Computed values

rev-vdW-DF2 predicts that the band of the Si-O stretch of OH bonded to Si (2 modes per cell) at the reacting site before the step Hf-O-H* + SiCl4 → Hf-O-SiCl3* + HCl (earlier: HfCl4 binds at O-H and loses Cl as HCl, then H2O replaces the grafted group's Cl with OH, releasing HCl (three times)) on α-cristobalite SiO2(101) with 4.9 single silanols per nm² (1.6 nm² cell) has an avg. bond length (stretching bonds) of 1.629 Å.